[r²SCAN+rVV10+SOC] Ru6WTi4Ta [#44] (remark: doubtful: it includes the strain energy of another functional's geometry): formation energy referenced to the Immm phases of Ta5WRu6 and Ti5WRu6 = 25.66 meV per atom